formula	case	functional	remark	result
fluorinated alpha-Al2O3(0001), 10.2 F/nm²	ligand transfer F* + SiCl4 → Cl* + SiFCl3, which hands Cl to a top Al atom (originally bonded to 2 O and 2 F; already with 1 Cl in place of as many F), 1.37 nm² cell	HSE06-D3(BJ)//r2SCAN+rVV10	r2SCAN+rVV10 missed its lab check on barriers; a lower path may exist; other bonds change too; the product has a lower form; the starting surface has a lower form	overall activation energy with desorption included, taken as the largest climb from any state to a later one 2.47 eV
OH-terminated amorphous HfO2 (6.7 OH nm⁻²)	reaction O-H* + HfCp(NMe2)3 → O-Hf(C5H5)(NMe2)2* + HNMe2 (first ligand exchange), 1.19 nm² cell	RPBE//r2SCAN+rVV10	r2SCAN+rVV10 missed its lab check on barriers; no saddle was found; one patch of a glass that a learned potential made; the barrier from the intact adsorbed state is unknown	effective barrier with desorption included (largest climb from any state to a later one along the reaction path) 0.38 eV